{"compound": "MgZn2O3", "space_group": "P3m1, No. 156", "system": "(11-20) face, 6.5-Å-thick slab", "method": "PBE+D3(BJ)", "remark": "doubtful: it includes the strain energy of another functional's geometry", "surface energy σ [J/m2]": 1.30}
{"compound": "MgZnSe2", "space_group": "P3m1", "system": "(11-20) surface, 8.3 Å film", "method": "PBEsol", "remark": "doubtful: it includes the strain energy of another functional's geometry", "surface energy σ [J/m2]": 0.39}
{"compound": "rock-salt InN", "space_group": "Fm-3m, No. 225", "system": "(110) face, 8.2-Å-thick slab", "method": "PBE", "surface energy σ [J/m2]": 1.50}
{"compound": "NiCu2Al4", "space_group": "R3m, No. 160", "system": "(11-20) face, 6.9-Å-thick slab", "method": "MACE-MPA-0 (machine-learned potential)", "surface energy σ [J/m2]": 1.15}
{"compound": "Ga2CO", "space_group": "P3m1, No. 156", "system": "(11-20) face, 6.6-Å-thick slab", "method": "WC", "remark": "doubtful: it includes the strain energy of another functional's geometry", "surface energy σ [J/m2]": 1.29}
{"compound": "anticotunnite Rb2S", "system": "(010) face, 7.6-Å-thick slab", "method": "SCAN", "remark": "doubtful: it includes the strain energy of another functional's geometry", "surface energy σ [J/m2]": 0.32}
{"compound": "Al5PAs3Sb", "space_group": "R3m, No. 160", "system": "(11-20) face, 8.1-Å-thick slab", "method": "PBEsol", "surface energy σ [J/m2]": 0.72}
{"compound": "Ge3C", "space_group": "P63mc", "system": "(11-20) surface, 5.5 Å film", "method": "PET-OMAD-S (machine-learned potential)", "surface energy σ [J/m2]": 0.81}
{"compound": "InGaAs2", "space_group": "P3m1, No. 156", "system": "(11-20) face, 10.4-Å-thick slab", "method": "r2SCAN+rVV10", "surface energy σ [J/m2]": 0.61}
{"compound": "ZrSi2", "space_group": "Cmcm, No. 63", "system": "(001) face, 7.3-Å-thick slab", "method": "PET-OMAD-S (machine-learned potential)", "surface energy σ [J/m2]": 1.71}
{"compound": "Li2Pt", "space_group": "P6/mmm", "system": "(11-20) surface, 6.3 Å film", "method": "PET-MAD-S 1.6 (machine-learned potential)", "surface energy σ [J/m2]": 1.01}
{"compound": "YTiGe", "space_group": "P4/nmm, No. 129", "system": "(100) face, 10.0-Å-thick slab", "method": "r²SCAN", "remark": "doubtful: it includes the strain energy of another functional's geometry", "surface energy σ [J/m2]": 1.68}
{"compound": "Hf6C5", "space_group": "C2/m, No. 12", "system": "(110) face, 14.1-Å-thick slab", "method": "PBE", "surface energy σ [J/m2]": 2.70}
{"compound": "Au", "space_group": "I4/mmm, No. 139", "system": "(001) face, 7.2-Å-thick slab", "method": "LDA", "remark": "doubtful: it includes the strain energy of another functional's geometry", "surface energy σ [J/m2]": 1.64, "experimental value": "Au (Fm-3m): mean surface energy 1.41 J/m² (near melting point)"}
{"compound": "ZrPtSi2", "space_group": "Pmn21", "system": "(100) surface, 4.1 Å film", "method": "PBEsol", "surface energy σ [J/m2]": 1.48}
{"compound": "NbNiSi", "space_group": "F-43m, No. 216", "system": "(110) face, 9.8-Å-thick slab", "method": "MACE-MPA-0 (machine-learned potential)", "surface energy σ [J/m2]": 2.08}
{"compound": "CuPt-ordered In2PAs", "space_group": "R3m, No. 160", "system": "(11-20) face, 4.3-Å-thick slab", "method": "PET-OMat-S (machine-learned potential)", "surface energy σ [J/m2]": 0.41}
{"compound": "γ′-TaCo3", "system": "(111) face, 10.5-Å-thick slab", "method": "PBEsol", "surface energy σ [J/m2]": 3.08}
{"compound": "L10 NiCu", "space_group": "P4/mmm", "system": "(110) surface, 3.5 Å film", "method": "r²SCAN", "remark": "doubtful: it includes the strain energy of another functional's geometry", "surface energy σ [J/m2]": 2.05}
{"compound": "In2AlSb3", "space_group": "P3m1, No. 156", "system": "(11-20) face, 4.5-Å-thick slab", "method": "PBEsol", "surface energy σ [J/m2]": 0.41}
{"compound": "monoclinic HfO2", "space_group": "P21/c, No. 14", "system": "(010) face, 10.3-Å-thick slab", "method": "PET-OMat-S (machine-learned potential)", "surface energy σ [J/m2]": 2.44}
{"compound": "chalcopyrite AgGaSe2", "space_group": "I-42d", "system": "(110) surface, 6.4 Å film", "method": "PBE", "surface energy σ [J/m2]": 0.26}
{"compound": "ZrTiO4", "space_group": "Pmc21, No. 26", "system": "(110) face, 7.1-Å-thick slab", "method": "rigid-ion Morse (force field)", "surface energy σ [J/m2]": 0.82}
{"compound": "ZrGa2-type TiAl2", "system": "(010) face, 12.1-Å-thick slab", "method": "PBEsol", "remark": "doubtful: it includes the strain energy of another functional's geometry", "surface energy σ [J/m2]": 1.76}
{"compound": "hexagonal ZnTiO3", "system": "(0001) face, 18.8-Å-thick slab", "method": "LDA", "remark": "doubtful: it includes the strain energy of another functional's geometry", "surface energy σ [J/m2]": 0.71}
{"compound": "PtAg3", "space_group": "Pm-3m, No. 221", "system": "(111) face, 4.6-Å-thick slab", "method": "EAM (force field)", "surface energy σ [J/m2]": 1.23}
{"compound": "theta-Al2Cu", "system": "(100) face, 9.1-Å-thick slab", "method": "r²SCAN", "surface energy σ [J/m2]": 1.48}
{"compound": "GaAlO3", "space_group": "R-3, No. 148", "system": "(0001) face, 8.9-Å-thick slab", "method": "WC", "remark": "doubtful: it includes the strain energy of another functional's geometry", "surface energy σ [J/m2]": 1.34}
{"compound": "GaP", "system": "(110) face, 3.9-Å-thick slab", "method": "PBE", "surface energy σ [J/m2]": 0.57, "experimental value": "surface energy 0.94 J/m² ((110) face, fracture energy, fracture experiments)"}
{"compound": "TiAl4", "space_group": "R-3m, No. 166", "system": "(11-20) face, 4.4-Å-thick slab", "method": "EAM (force field)", "surface energy σ [J/m2]": 1.16}
{"compound": "ScAlO3", "space_group": "R3m, No. 160", "system": "(11-20) face, 11.2-Å-thick slab", "method": "rigid-ion Morse (force field)", "surface energy σ [J/m2]": 1.84}
{"compound": "Cu2InAlO4", "space_group": "C2/m, No. 12", "system": "(010) face, 7.7-Å-thick slab", "method": "PBE", "surface energy σ [J/m2]": 0.77}